Calculated properties

- α-GaN, Ga-site Li neighboring Ga-site In, charge -1, spin 1/2, about Cs symmetry, nucleus: Ga with 4 N at 1.93 to 1.96 Å, 1.94 Å from the atom with the most spin, mean of 2 alike: HSE06 (remark: the isotropic part lacks core polarization) ⁶⁹Ga A-tensor eigenvalue of least magnitude -92.0 MHz, ⁶⁹Ga principal hyperfine coupling constant (second largest in magnitude) -92.4 MHz, largest-magnitude principal value of the ⁶⁹Ga hyperfine tensor -93.9 MHz
- monoclinic Ga2O3, Ga-site Mg neighboring O-site C, charge +2, spin 1/2, on the O site with 3 Ga at a mean 1.91 Å and the Ga site with 6 O at a mean 2.00 Å, about C1 symmetry, nucleus: Ga with 5 O at 1.88 to 2.05 Å, 2.49 Å from the atom with the most spin: HSE06 (remark: the isotropic part lacks core polarization) ⁶⁹Ga A-tensor eigenvalue of least magnitude -21.9 MHz, ⁶⁹Ga principal hyperfine coupling constant (second largest in magnitude) -40.7 MHz, largest-magnitude principal value of the ⁶⁹Ga hyperfine tensor -43.2 MHz